Computed values

PBEsol on HSE06 geometries run on hexagonal GaN, interstitial H adjacent to Sn on the Ga site, charge +1, spin 1/2, about Cs symmetry, nucleus: Ga with 4 N at 1.93 to 1.95 Å, 3.27 Å from the atom with the most spin, mean of 2 alike (remark: this charge is never the stable one; the isotropic part lacks core polarization) finished: isotropic hyperfine parameter a(⁶⁹Ga) = 40.3 MHz, dipolar hyperfine coupling T(⁶⁹Ga) (A∥ = A_iso + 2T) = 3.20 MHz
r2SCAN on HSE06 geometries run on beta-Ga2O3 (C2/m), Zn on the Ga site adjacent to In on the Ga site, charge 0, spin 1/2, on the Ga site with 4 O at a mean 1.84 Å and the Ga site with 6 O at a mean 2.00 Å, about Cs symmetry, nucleus: Ga with 6 O at 1.88 to 2.10 Å, 4.35 Å from the atom with the most spin, mean of 2 alike (remark: the isotropic part lacks core polarization; in a test radical the isotropic part was over 25% off the all-electron value) finished: isotropic hyperfine parameter a(⁶⁹Ga) = -7.22 MHz, dipolar hyperfine coupling T(⁶⁹Ga) (A∥ = A_iso + 2T) = 0.69 MHz